formula & symmetry & case & observed & theory & remark & result \\
\hline
fcc Ag & - & neutral vacancy (V$_{Ag}$), pure-element reservoirs, 27-atom supercell & Ag (Fm-3m): vacancy formation energy 1.1 eV (monovacancy) & PET-OMAD-S (machine-learned potential) & - & energy of formation 1.00 eV \\
PtAu & - & (110) film, about 12 Å thick ({100} on the underlying cubic axes), with Hg for the outermost Au & - & PW91 & doubtful & D(E) averaged from about 0.2 eV below to about 0.2 eV above E$_{F}$ 0.851 states/eV per atom \\
half-Heusler SnAuSc & F$\bar{4}$3m, No. 216 & arsenic substitutional on tin (As$_{Sn}$), 1 of 8 replaced & - & DFT-PBEsol & - & a-axis lattice constant 6.401 Å; average distance from the dopant site to its 4 nearest neighbors 2.775 Å; volumetric strain based on volume per atom -0.739 % \\
hafnium titanium selenide Hf$_{2}$TiSe$_{6}$ & R$\bar{3}$, No. 148 & sheet, thickness 1 layer & - & DFT (LDA) & doubtful & workfunction 5.49 eV \\
magnesium tin oxide MgSn$_{3}$O$_{4}$ & P2$_{1}$/m, No. 11 & - & - & DFT-PBEsol & - & a-axis lattice constant 4.398 Å; cell length b 3.958 Å; c 14.21 Å; density 6.028 g/cm³; average distance from each atom to its closest neighbor 2.110 Å; interaxial angle β in the conventional cell 98.13 ° \\
ScAuSSe & P3m1, No. 156 & sheet, 3L & - & rSCAN & doubtful & workfunction 5.34 eV \\
TiAg & P4/nmm & (110) surface, 4.0 Å film & - & DFT (LDA) & - & workfunction 4.22 eV \\
BaSr2Ti3O9 & P-3m1 & Sb substituting for Ti (site 1 of 2), 1 in 9 & - & hybrid DFT (HSE06) & - & theoretical largest energy gap near the Fermi level 3.338 eV; theoretical gap between the highest occupied and lowest unoccupied levels 0.000 eV; net spin magnetization integrated over the cell 1 Bohr magnetons; largest local magnetic moment (spin contribution) 0.113 Bohr magnetons \\
rock salt TiC & Fm$\bar{3}$m, No. 225 & bismuth substitutional on titanium (Bi$_{Ti}$), 1 of 16 replaced & - & DFT (r2SCAN) & - & D(E) averaged from about 0.4 eV below to about 0.4 eV above E$_{F}$ 0.191 states/eV per atom \\
Zr$_{3}$CN & R3c, No. 161 & phosphorus substitutional on nitrogen (P$_{N}$), 1 of 6 replaced & - & DFT-PBE & doubtful: it includes the strain energy of another functional's geometry & substitution energy 1.49 eV \\
Ge2ScBiSb2Te8 & R3m & - & - & DFT (LDA) & doubtful: it includes the strain energy of another functional's geometry & ΔH$_{mix}$ relative to GeBiSbTe$_{4}$ (R3m) and GeScSbTe$_{4}$ (R3m) 6.885 meV atom⁻¹ \\
SnGe & Pmma & (001) surface, 6.2 Å film, hydrogen-capped & - & DFT-PBEsol & - & z$_{max}$ − z$_{min}$ of the non-H nuclei in the slab 4.336 Å; closest contact distance among atoms other than hydrogen 2.538 Å \\
platinum germanide PtGe$_{4}$ & P4/nbm, No. 125 & (101) face, 7.6-Å-thick slab & - & PET-MAD-S 1.6 (machine-learned potential) & - & surface formation energy 0.43 J/m² \\
Ca4AlBi & P4mm & Sr substituting for Ca (5-fold site), 1 in 16 & - & DFT-PBE & doubtful & D(E) averaged from about 0.4 eV below to about 0.4 eV above E$_{F}$ 0.679 states/eV per atom \\
Hf3SnSe2S6 & C2/m & sheet, 1 layer & - & r²SCAN+rVV10 & - & EA 6.26 eV \\
zinc blende HgTe & - & (110) face, 6.9-Å-thick slab & - & PET-OMat-S (machine-learned potential) & - & surface formation energy 0.12 J/m² \\